Within PBEsol, CsCl-type ruthenium monoaluminide is found to have an electronic DOS in a window of about ±0.2 eV centered on the Fermi energy of 0.786 states/eV per atom and a mean Fermi speed of 5.623 10⁵ m/s.
Experimentally, Au (Fm-3m) has a C11 of 186 GPa (fcc) and a C12 of 157 GPa (fcc). face-centered cubic gold was studied in AM05, where its electronic DOS in a window of about ±0.2 eV centered on the Fermi energy equals 0.273 states/eV per atom, its mean Fermi speed equals 13.93 10⁵ m/s, its elastic stiffness c11 equals 162.8 GPa and its elastic stiffness c12 equals 146.0 GPa.